According to DFT (PBEsol), the solute In on the (111) surface of Cu (space group Fm-3m) (unreconstructed, with the A step (close-packed, with a square microfacet), on the vicinal (557) surface with terraces 12.4 Å wide, one In per 7.6 Å of step, with In as an adatom on the terrace, in an hcp hollow) (remark: converged only to about 0.04 eV) has a work-function shift Δφ with respect to the clean surface of -0.31 eV.